DFT results

tetragonal Pd$_3$SrP (space group P4/nmm, no. 129) was studied in r2SCAN, where its NN Pd–P separation equals 2.29 Å and its NN Sr–Pd separation equals 3.06 Å.
Within r2SCAN, Cd2AlTaO6 (space group P21/c) is found to have a V$_{zz}$ at the Cd nucleus of -5.93 ×10²¹ V/m², a Cd quadrupolar asymmetry parameter η$_Q$ of 0.35, a V$_{zz}$ at the Al nucleus of 0.22 ×10²¹ V/m², an Al quadrupolar asymmetry parameter η$_Q$ of 0.31, an absolute value of eQV_zz/h at the aluminum nucleus of 0.795 MHz and a highest NQR transition frequency for Al of 0.234 MHz.
monoclinic VCs$_2$Te$_2$Se (space group C2/m, no. 12) was studied in r2SCAN+rVV10, where its E_above_hull equals 37 meV/atom, its cohesive energy (E$_{coh}$) equals 3.42 eV atom⁻¹, its theoretical density equals 4.34 g/cc and its formation enthalpy with spin-orbit coupling equals -1.051 eV atom⁻¹.
triclinic Cr$_{13}$V$_2$ (space group P$\bar{1}$, no. 2) was studied in r2SCAN, where its 3d-projected local density of states at the Fermi level per eV per vanadium atom equals 1.28 and its 3d-projected local density of states at the Fermi level per eV per chromium atom equals 0.26.
Within r2SCAN+U shifted to the HSE06 gap, monoclinic RbFeS$_2$O$_8$ (space group C2/m, no. 12) is found to have a n at 589 nm along the indicatrix axis 8° from the crystallographic c axis of 1.69, a n (λ = 589 nm, E at 12° to b) of 1.71 and a n (λ = 589 nm, E at 18° to a) of 1.71.
rhombohedral GaAu$_2$Ca (space group R$\bar{3}$m, no. 166) was studied in r2SCAN, where its dip position in the reflection spectrum equals 410 nm and its R$_{min}$ at the reflectivity dip equals 25 %.
Within r2SCAN+U, CoIrO4 (space group Cmmm) is found to have an average QTAIM atomic volume of Co of 8.1 Å³, an average QTAIM atomic volume of Ir of 11.1 Å³ and an average QTAIM atomic volume of O of 10.8 Å³.
Y2Pd3 (space group Cmce) was studied in r2SCAN, where its L* equals 75, its a* value equals 0.00, its CIELAB b* (+ yellow, − blue) equals -3 and its CIELAB chroma C* equals 3.